## N dangling bond + F, backed by two Si, near the interface of Si$_3$N$_4$ on polar GaN faces, 2.5 Å into the amorphous Si3N4 from interface 2, the N face, (000-1), of GaN against Si3N4
HSE06 results
remark: one site in one model; the site was built around H, so may be tight; a lower structure may be missing; the passivant doesn't stay bonded at the defect; the defect moves or rebonds away from this site; not checked against measurements
energy required to remove the F atom to a free neutral atom at fixed defect charge +1: 5.62 eV
energy required to remove the F atom to a free neutral atom at fixed defect charge 0: 5.20 eV
E$_{bind}$(F) (relative to the isolated atom, ε$_F$ at the VBM of GaN, positive if exothermic): 6.40 eV
binding energy with respect to free atomic fluorine for a mid-gap Fermi level in GaN (positive means favourable): 5.62 eV
F removal energy referenced to the free atom at E$_F$ = E$_v$ + E$_g$ of GaN (positive if bound): 3.92 eV

## a Ge dangling bond (backed by three Si) with added F near the interface of SiO2 on relaxed Si0.75Ge0.25(001), 0.6 Å into the Si0.75Ge0.25 from interface 2
r2SCAN results
remark: one site in one model; the site was built around H, so may be tight; a lower structure may be missing; not checked against measurements
energy required to remove the F atom to a free neutral atom at fixed defect charge 0: 4.91 eV
E$_{bind}$(F) (relative to the isolated atom, ε$_F$ at the VBM of Si$_{0.75}$Ge$_{0.25}$, positive if exothermic): 4.91 eV
binding energy with respect to free atomic fluorine for a mid-gap Fermi level in Si$_{0.75}$Ge$_{0.25}$ (positive means favourable): 4.64 eV
F removal energy referenced to the free atom at E$_F$ = E$_v$ + E$_g$ of Si$_{0.75}$Ge$_{0.25}$ (positive if bound): 4.31 eV